Calculated properties

Formula & Symmetry & System & Functional & Remark & Result \\
\hline
decomposition of surface-bound CH$_{3}$CCH to surface-bound CH$_{2}$CCH and hydrogen adatom on Mo(110) & - & - & RPBE//rev-vdW-DF2 & not checked against measurements & reaction energy with each species adsorbed separately 0.22 eV \\
anatase (titanium(IV) oxide) & - & Ge atom occupying a Ti lattice site ($\mathrm{Ge_{Ti}}$) & r2SCAN with HSE06 band edges & - & lowest stable net charge 0.00 e \\
hydroxylated α-cristobalite SiO$_{2}$(101) (single silanols, 4.9 OH/nm²) & - & band of the O-H stretch of OH bonded to Si (2 modes per cell) at the reacting site before the step O-H* + Hf(NEtMe)4 → O-Hf(NEtMe)3* + HNEtMe, in-plane cell area of 1.6 nm² & DFT-PBEsol & not checked against measurements & infrared intensity per cell for polarization perpendicular to the surface 3.4 km/mol \\
magnesium monoxide & - & C atom occupying an O lattice site ($\mathrm{C_{O}}$), charge -1, spin 1/2, about D3d symmetry, nucleus: O with 6 Mg at 2.10 to 2.11 Å, 5.95 Å from the atom with the most spin, mean of 6 alike & DFT-HSE06 & - & ¹⁷O hyperfine coupling (A$_{xx}$ + A$_{yy}$ + A$_{zz}$)/3 -0.39 MHz; anisotropic part b of the ¹⁷O hyperfine interaction (A∥ = a$_{iso}$ + 2b) -0.18 MHz; eQV_zz/h at the ¹⁷O nucleus 0.10 MHz; local spin population from Voronoi analysis 0.001 electrons; N$_{p}$↑ − N$_{p}$↓ in the atom's PAW sphere 0.001 electrons \\
Sr$_{3}$Hg$_{2}$ intermetallic & P4/mbm & r2SCAN-optimized geometry & HSE06 + Boltzmann transport with a constant mean free path & the same calculation in r2SCAN missed its lab check; a lower, magnetic state may exist; the mean Hall coefficient's sign depends on the scattering that is assumed & apparent carrier concentration from the magnitude of the mean Hall coefficient at 295 K 3.31 ×10²² cm⁻³; carrier Hall mobility normalised to a mean free path of 1 nm at 295 K 0.835 cm²/Vs \\
Ca$_{3}$Al$_{2}$Ge$_{2}$ (calcium aluminum germanide) & Immm & r2SCAN-relaxed structure, a < b < c & PBEsol + Boltzmann transport with a constant mean free path & not checked against measurements & transverse orbital magnetoresistance Δρ/ρ at Bλ = 100 T nm (averaged over three axes) 0.88 %; transverse orbital magnetoresistance Δρ/ρ at Bλ = 1000 T nm (averaged over three axes) 32 %; orbital magnetoresistance with field parallel to current (average of three axes, B times mean free path = 100 T nm) 0.57 %; orbital magnetoresistance with field parallel to current (average of three axes, B times mean free path = 1000 T nm) 17 % \\
reaction Ru(acac)3* + H* → Ru(acac)2* + Hacac* on Ru(0001) & - & Hacac: acetylacetone (enol), acac: acetylacetonate & harmonic transition-state theory on r2SCAN+rVV10//rev-vdW-DF2 & the same calculation in rev-vdW-DF2 missed its lab check on barriers; an adsorbed state has a lower form, perhaps behind a barrier; only an estimate, as no saddle converged & log10 of the forward reaction rate per site in s⁻¹ at unit coverages and 200 °C 2.3; log10 of the forward reaction rate per site in s⁻¹ at unit coverages and 300 °C 4.2; log10 of the forward reaction rate per site in s⁻¹ at unit coverages and 400 °C 5.5 \\
amorphous In-Ga oxide (In:Ga = 3:1) & - & In atom (bonded to 6 O; 3.49 Å from the defect) at interstitial H (charge -1; as H on metal; nearest metals In at 1.8 Å, In at 1.9 Å, Ga at 2.8 Å, Ga at 3.2 Å and In at 3.5 Å) & LAK on r2SCAN geometries & such values missed their lab check, which had only other elements; a learned potential made the glass; usually not the lowest form at this charge; the sign means little, as η is near 1 & quadrupole coupling constant C_Q of ¹¹⁵In -232 MHz \\
CH3CH2CH2CH3 adsorbed on Co(0001) & - & - & detailed balance with unit sticking on optB88-vdW//rev-vdW-DF2 & the same calculation in rev-vdW-DF2 missed its lab check on binding energies & log10 of the thermal desorption rate constant k$_{des}$ in s⁻¹ at 200 °C 10.0; log10 of the thermal desorption rate constant k$_{des}$ in s⁻¹ at 300 °C 10.9; log10 of the thermal desorption rate constant k$_{des}$ in s⁻¹ at 400 °C 11.5 \\
gaseous HfCp(OMe)⁻ & - & anion of: (cyclopentadienyl)(methoxo)hafnium & ωB97M-V//ωB97X-D3(BJ) & - & multiplicity of the electronic ground state 2 \\
bare, unpassivated (-111) surface of the monoclinic polymorph of HfO$_{2}$ & - & C atom (bonded to 3 H and C; 1.8 Å above the adsorbate-free surface's top heavy atom) of intact adsorbed GaEt3, coverage = 0.76/nm2 & PBEsol ΔSCF on r2SCAN+rVV10 geometries & its lab check passed, but had no case like this & BE(C 1s) relative to E$_{vac}$ of the surface prior to adsorption (single-line experimental calibration) 289.69 eV \\
gaseous ZrCl2(NMe2) & - & name: dichloro(dimethylamido)zirconium & ωB97M-V without VV10//ωB97X-D3(BJ) & - & dipole moment 3.46 D \\
ionizing collision of an electron with a free AlH$_{3}$(AsH$_{3}$) molecule producing AlH$_{2}$(AsH$_{3}$) + H⁺ + 2e & - & - & ωB97M-V//ωB97X-D3(BJ) & not checked against measurements & 0 K thermochemical threshold energy 17.14 eV \\
gas-phase reaction WF6 + Si(NH2)(OSiH3)3 → W(NHSi(OSiH3)3)F5 + HF & - & second reactant: a molecular model of an amino group on oxide; surface modeled: silicon oxynitride & ωB97M-V//ωB97X-D3(BJ) & not checked against measurements & enthalpy barrier at 298 K with respect to the free reactants on the singlet potential energy surface 87.1 kJ/mol \\
gas-phase reaction Si(NMe2)3(OiPr) → Si(NMe2)3 + OiPr & - & - & ωB97M-V//PBE0-D3(BJ) & not checked against measurements & enthalpy of bond dissociation at 298 K 521.4 kJ/mol; reaction Gibbs free energy at 298 K and 1 bar 457 kJ/mol; reaction Gibbs free energy at 500 K and 1 bar 413 kJ/mol; reaction Gibbs free energy at 700 K and 1 bar 368 kJ/mol \\
the gas-phase dissociative electron attachment e⁻ + HCOF → FCO⁻ (much stretched) + H & - & - & r2SCAN-D4//ωB97X-D3(BJ) & not checked against measurements & 0 K thermochemical threshold energy 2.02 eV \\
amorphous Al2O3 with 7.2 OH per nm² & - & Si2H6 adsorbed, 1.11 nm² cell & transition-state theory on r2SCAN+rVV10 & not checked against measurements; includes a surface proton's move; one patch of a glass that a learned potential made; the slab has a lower form & Arrhenius activation energy E$_{a}$,des for desorption of the intact molecule, T = 250 °C 0.54 eV; base-10 logarithm of the Arrhenius A factor for non-dissociative desorption in s⁻¹ at 250 °C 16.0; log10 of the first-order rate constant for molecular desorption in s⁻¹ at 150 °C 9.6; log10 of the first-order rate constant for molecular desorption in s⁻¹ at 250 °C 10.8; log10 of the first-order rate constant for molecular desorption in s⁻¹ at 350 °C 11.6; log10 of the first-order rate constant for molecular desorption in s⁻¹ at 450 °C 12.2 \\
HF on F-terminated Si(111), all top-layer Si dangling bonds capped by F & - & intact molecule, surface coverage 0.87 nm^-2 & r2SCAN+rVV10 & an idealized termination & surface distortion energy 0.14 eV; adsorbate contribution to the deformation energy 0.00 eV; adsorbate-surface interaction energy relative to the deformed fragments -0.31 eV; E$_{ads}$,nl (nonlocal dispersion part of the adsorption energy) -0.09 eV; zero-point vibrational energy difference upon adsorption 0.06 eV; highest harmonic ν̃ of the adsorbate 3892 1/cm \\
SiHBr$_{3}$ adsorbed on the Si-terminated (112) surface of tetragonal MoSi$_{2}$ & - & - & r2SCAN+rVV10//rev-vdW-DF2 & the same calculation in rev-vdW-DF2 missed its lab check & ΔE$_{ads}$ (negative for stable adsorption) -0.53 eV; formation energy taking HBr(g), SiH$_{4}$(g) and H$_{2}$(g) as reference states -2.93 eV \\
OH-terminated amorphous InGaZnO$_{4}$ (6.9 OH nm⁻²) & - & O atom (in C3H8AlO2; bonded to H and Al) of the adsorbed product of the step O-AlMe(OiPr)* + H2O → O-Al(OH)(OiPr)* + CH4 (earlier: AlMe2(OiPr) monomer binds at O-H and loses Me as CH4), coverage = 0.86/nm2 & HSE06 ΔSCF on r2SCAN+rVV10 geometries & not checked against measurements; one small patch, and a learned potential made the glass; the surface is metastable, as it has a lower form; the product may have lower forms & ΔE$_{B}$(O 1s) relative to O bound to 2 H in H$_{2}$O(g) -3.30 eV \\
oxidation of the Si–C bond in Si(OSiH$_{3}$)$_{3}$-CH$_{3}$ (a cluster model of a low-k organosilicate dielectric) by aqueous H$_{2}$SO$_{5}$ & - & multi-step oxidation pathway, 3 extra explicit waters, 1 mol L⁻¹ pre-associated etchant & LC-ωPBE-D3(BJ)/SMD//B3LYP-D4 & this method missed its lab check; the change with temperature is unreliable & log10(k$_{Eyring}$/s⁻¹) per bond at 80 °C with 1 mol/L pre-associated etchant -17.2; log10(k$_{Eyring}$/s⁻¹) per bond at 130 °C with 1 mol/L pre-associated etchant -14.8 \\
hafnium zirconate & Pc & pair made of an Y atom occupying a Hf lattice site and H at an interstitial site ($\mathrm{Y_{Hf}}$–$\mathrm{H_{i}}$), polar orthorhombic phase, Hf and Zr in alternate (001) planes, charge -2, C1 symmetry, local vibrational mode: the 3rd highest of 3 & DFT-r2SCAN & - & deuterium isotopic shift Δν in the harmonic approximation (D substituted for the defect H) -288.6 1/cm; harmonic frequency ratio r = ω(H)/ω(D) for deuterium substitution of the defect's hydrogen 1.348 \\
an isolated pair of neutral Ni and Zn atoms & - & lowest electronic state found, spin-unrestricted & scalar-relativistic r2SCAN & - & ⟨S²⟩ at 1.2 Å 0.60; ⟨S²⟩ at 1.3 Å 0.29; ⟨S²⟩ at 1.4 Å 0.00; ⟨S²⟩ at 1.5 Å 0.00; ⟨S²⟩ at 1.6 Å 0.00; ⟨S²⟩ at 1.8 Å 2.03 \\
initially bare Ge(100), with buckled dimers (p(2×2)), after adsorbing 1.6 O per nm² & - & 1.28 nm² cell & r2SCAN+rVV10 & a rebuilt layer, which a real surface needn't reach; from a provisional projection & ⟨ICOHP⟩ of intact Ge–Ge back bonds, before modification, surface Ge sites taking up 2 added O -4.93 eV; mean ICOHP per intact Ge–Ge back bond in the modified surface, surface Ge carrying 2 added O -4.90 eV \\